[r2SCAN+U] Rb7Na4Ce4SnF24 (space group P1) (remark: the magnetic order is undecided): maximum local magnetic moment = 0.93 μ_B, magnetic polarization J = 0.05 T, magnetic energy difference ΔE = E_other − EFM (lowest-energy other order) = 0.0 meV per magnetic atom
[r2SCAN+U+rVV10] Li4Fe3GaO8 (space group P-4m2, no. 115): maximum local magnetic moment = 3.95 μ_B, magnetic polarization J = 0.00 T, magnetic energy difference ΔE = E_other − EFM (lowest-energy other order) = -185 meV per magnetic atom
[r²SCAN] pyrochlore Y2Mo2O7: maximum local magnetic moment = 1.14 μ_B, magnetic polarization J = 0.34 T, unsigned degree of spin polarisation at EF = 100 %, magnetic energy difference ΔE = E_other − EFM (lowest-energy other order) = 30 meV per magnetic atom
[r²SCAN] FeCo6Ge (space group P-6m2, no. 187): maximum local magnetic moment = 2.93 μ_B, magnetic polarization J = 1.66 T, unsigned degree of spin polarisation at EF = 70 %, magnetic energy difference ΔE = E_other − EFM (lowest-energy other order) = 83 meV per magnetic atom